First-principles data

CsTmS₂ (space group No. 194), Hᵢ defect by the study of a defect (r²SCAN+rVV10, against HSE06's band edges) => mid-gap defect formation energy in the most favourable chemical-potential limit 1.56 eV
Li₃GaO₃ (space group No. 20), Hᵢ defect by the study of a defect (r²SCAN, against HSE06's band edges) => mid-gap defect formation energy in the most favourable chemical-potential limit 0.63 eV
LaBS₃ (space group No. 33), P(S) defect by the study of a defect (r²SCAN, against HSE06's band edges) => mid-gap defect formation energy in the most favourable chemical-potential limit 2.13 eV
SrPdCl₄ (space group No. 140), Na(Sr) defect by the study of a defect (r²SCAN, against HSE06's band edges, with one trapped carrier's self-interaction removed) => mid-gap defect formation energy in the most favourable chemical-potential limit 0.79 eV
Li3LuI6 (space group C2), Te on I's site by the study of a defect (r²SCAN+rVV10, against HSE06's band edges) => mid-gap defect formation energy in the most favourable chemical-potential limit 0.73 eV, photon energy at the emission maximum 2.04 eV, classical capture barrier height in the configuration coordinate diagram 1.23 eV
BeZr₆Cl₁₂ (space group No. 148), Hᵢ defect by the study of a defect (r²SCAN+rVV10, against HSE06's band edges) => mid-gap defect formation energy in the most favourable chemical-potential limit 1.09 eV
SrZnH4 (space group I41/a), interstitial H by the study of a defect (r²SCAN, against HSE06's band edges) => mid-gap defect formation energy in the most favourable chemical-potential limit 0.20 eV
KLaTe₂ (space group No. 166), Hᵢ defect by the study of a defect (r²SCAN+rVV10, against HSE06's band edges) => mid-gap defect formation energy in the most favourable chemical-potential limit 1.72 eV
SrHgO₂ (space group No. 166), Hᵢ defect by the study of a defect (r²SCAN+rVV10, against HSE06's band edges) => mid-gap defect formation energy in the most favourable chemical-potential limit 1.27 eV
BaNiO₂ (space group No. 63), Hᵢ defect by the study of a defect (r²SCAN, against HSE06's band edges) => mid-gap defect formation energy in the most favourable chemical-potential limit 1.35 eV
cadmium bromide (space group No. 166), Hᵢ defect by the study of a defect (r²SCAN+rVV10, against HSE06's band edges) => mid-gap defect formation energy in the most favourable chemical-potential limit 1.56 eV
Pb₂PdBr₆ (space group No. 14), Hᵢ defect by the study of a defect (r²SCAN+rVV10, against HSE06's band edges) => mid-gap defect formation energy in the most favourable chemical-potential limit 0.97 eV
rubidium germanium bromide (space group No. 33), Hᵢ defect by the study of a defect (r²SCAN+rVV10, against HSE06's band edges, with one trapped carrier's self-interaction removed) => mid-gap defect formation energy in the most favourable chemical-potential limit 1.26 eV
Li₂Zn₃S₄ (space group No. 115), P(S) defect by the study of a defect (r²SCAN, against HSE06's band edges, with one trapped carrier's self-interaction removed) => mid-gap defect formation energy in the most favourable chemical-potential limit 0.49 eV
HgAl2S4 (space group Fd-3m), interstitial H by the study of a defect (r²SCAN, against HSE06's band edges) => mid-gap defect formation energy in the most favourable chemical-potential limit 1.26 eV
NaAlS₂ (space group No. 186), P(S) defect by the study of a defect (r²SCAN+rVV10, against HSE06's band edges, with one trapped carrier's self-interaction removed) => mid-gap defect formation energy in the most favourable chemical-potential limit -0.13 eV
CaHgO₂ (space group No. 166), Na(Ca) defect by the study of a defect (r²SCAN, against HSE06's band edges, with one trapped carrier's self-interaction removed) => mid-gap defect formation energy in the most favourable chemical-potential limit 0.79 eV
CuBeBr₃ (space group No. 53), Se(Br) defect by the study of a defect (r²SCAN+rVV10, against HSE06's band edges) => mid-gap defect formation energy in the most favourable chemical-potential limit 0.00 eV, acceptor PL peak energy 1.63 eV, classical capture barrier height in the configuration coordinate diagram 3.20 eV
zinc hexafluorostannate (space group No. 201), Mn(Zn) defect by the study of a defect (r²SCAN, against HSE06's band edges) => mid-gap defect formation energy in the most favourable chemical-potential limit -0.19 eV
K₂PdP₂ (space group No. 63), Hᵢ defect by the study of a defect (r²SCAN+rVV10, against HSE06's band edges) => mid-gap defect formation energy in the most favourable chemical-potential limit 1.49 eV
double perovskite Cs2AgInF6 (space group Fm-3m), interstitial H by the study of a defect (r²SCAN, against HSE06's band edges) => mid-gap defect formation energy in the most favourable chemical-potential limit 1.67 eV, defect formation energy of interstitial hydrogen in the +1 charge state for EF at the top of the valence band -0.65 eV
RhTaO₄ (space group No. 109), Zr(Ta) defect by the study of a defect (r²SCAN, against HSE06's band edges) => mid-gap defect formation energy in the most favourable chemical-potential limit 0.23 eV
delafossite copper gallium oxide, Hᵢ defect by the study of a defect (r²SCAN, against HSE06's band edges) => mid-gap defect formation energy in the most favourable chemical-potential limit 1.72 eV
Tl2Re3Se6 (space group C2/c), interstitial H by the study of a defect (r²SCAN, against HSE06's band edges) => mid-gap defect formation energy in the most favourable chemical-potential limit 1.32 eV
CsBaSb (space group No. 62), Hᵢ defect by the study of a defect (r²SCAN+rVV10, against HSE06's band edges) => mid-gap defect formation energy in the most favourable chemical-potential limit 1.19 eV
orthorhombic lithium magnesium nitride, C(N) defect by the study of a defect (r²SCAN, against HSE06's band edges) => mid-gap defect formation energy in the most favourable chemical-potential limit 2.00 eV
Be2SiS4 (space group I-4), P on S's site by the study of a defect (r²SCAN, against HSE06's band edges) => mid-gap defect formation energy in the most favourable chemical-potential limit 1.35 eV
Li₂Cu₂SiS₄ (space group No. 62), P(S) defect by the study of a defect (r²SCAN+rVV10, against HSE06's band edges) => mid-gap defect formation energy in the most favourable chemical-potential limit 0.58 eV
Ba₂SiSe₄ (space group No. 11), As(Se) defect by the study of a defect (r²SCAN, against HSE06's band edges) => mid-gap defect formation energy in the most favourable chemical-potential limit 0.92 eV
CsCaSb (space group P4/nmm), interstitial H by the study of a defect (r²SCAN+rVV10, against HSE06's band edges) => mid-gap defect formation energy in the most favourable chemical-potential limit 1.45 eV
GaAlS3 (space group Cc), P on S's site by the study of a defect (r²SCAN, against HSE06's band edges) => mid-gap defect formation energy in the most favourable chemical-potential limit 0.81 eV
RbGaTe2 (space group I4/mcm), Sb on Te's site by the study of a defect (r²SCAN, against HSE06's band edges) => mid-gap defect formation energy in the most favourable chemical-potential limit 1.16 eV